[r²SCAN] La10Ge4N3 in I4/mmm: interband ε2 (3 eV) = 13, interband ε2 (5 eV) = 7.8
[r²SCAN] SrHg2O2Cl2 in P21/c: volume = 21 Å³ per atom
[r²SCAN] Y3PS6 in Cmc21: mean electron effective mass = 1.30 electron masses
[r²SCAN] Co2Zn in I4/mmm: resistivity times mean free path along worst axis = 12.9 ×10⁻¹⁶ Ω m², spin polarisation of current = 49 %
[r²SCAN] Pu2CuSi2 in C2/m: states at the Fermi level = 0.69 per eV per atom
[r²SCAN] YbRh6As4 in P-6m2: mean Bader basin volume (Yb) = 14.8 Å³, mean Bader basin volume (Rh) = 15.8 Å³, mean Bader basin volume (As) = 15.1 Å³
[r²SCAN] Cd4ZnS5 in R3m: electron density of states mass = 0.17 m_e, effective density of conduction states at 300 K = 1.7e+18 per cm³, distance to the next conduction band = 0.99 eV, hole mass = 1.0 m_e, hole density of states mass = 1.9 m_e, effective density of valence states at 300 K = 6.5e+19 per cm³
[r²SCAN] AgSn in P21/m: unscreened plasma energy of free electrons = 7.79 eV, least unscreened plasma energy over polarisations = 7.03 eV, lowest plasmon = 11.05 eV, plasmonic quality −ε1/ε2 at 633 nm = 0.87, sunlight absorbed by an opaque piece = 23 %, daylight through a 10 nm film = 20 %
[r²SCAN] ZrTa4Mn5 in P4/mmm (remark: metallic, and in good metals electrons carry most of the heat): bulk over shear modulus = 2.05, longitudinal sound speed = 5.51 km/s, transverse sound speed = 2.99 km/s, mean sound speed = 3.34 km/s, Debye temperature = 408 K, minimum lattice thermal conductivity = 1.1 W/(m K)
[r2SCAN+rVV10] C24H30N4NiO2 in P-1: energy above hull = 182 meV/atom, cohesive energy = 4.76 eV/atom, density = 1.42 g/cm³
[r²SCAN] CaSn(PO4)2 in P-3: hole mass (in the ab plane) = 5.0 m_e, hole mass (along c) = 2.6 m_e
[r²SCAN] K2PtH2F8 in P21/c: cohesive energy with spin-orbit coupling = 3.60 eV/atom
[r²SCAN] Ca3Pa2PuP6 in C2/m: states at the Fermi level per eV per atom of its element (Ca 3d) = 0.27, states at the Fermi level per eV per atom of its element (Pa 6d) = 0.41, states at the Fermi level per eV per atom of its element (Pa 5f) = 1.57, states at the Fermi level per eV per atom of its element (Pu 6d) = 0.56, states at the Fermi level per eV per atom of its element (Pu 5f) = 0.91, states at the Fermi level per eV per atom of its element (P 3p) = 0.039
[r²SCAN] CaMoB3 in P21/m: plasma frequency = 3.10 eV, rms Fermi velocity = 4.24 ×10⁵ m/s, resistivity times mean free path = 22.9 ×10⁻¹⁶ Ω m², lowest plasma frequency = 2.46 eV, highest plasma frequency = 3.69 eV, resistivity times mean free path along best axis = 16.1 ×10⁻¹⁶ Ω m²
[r2SCAN+rVV10] Li3Tl3ZnBr8 in R-3m: calculated least direct gap = 2.91 eV, calculated band gap with spin-orbit coupling = 2.03 eV
[r²SCAN] YAgGa3 in I4mm: electrons per atom (filled shells, Y 4d) = 2.1, band centre from the Fermi level (filled shells, Y 4d) = -2.52 eV, electrons per atom (filled shells, Ag 4d) = 9.7, band centre from the Fermi level (filled shells, Ag 4d) = -5.93 eV, electrons per atom (filled shells, Ga 4s) = 1.1, band centre from the Fermi level (filled shells, Ga 4s) = -6.96 eV